Calculated properties

| Crystal | Space group | Case | Method | Remark | E_surf [J/m²] |
|---|---|---|---|---|---|
| Fe2As | P4/nmm | (001) surface, 5.8 Å film | r²SCAN | doubtful: it includes the strain energy of another functional's geometry | 0.53 |
| (101̄0) ZrN surface | #194 | thickness t = 8.2 Å | GGA-PBEsol | - | 2.37 |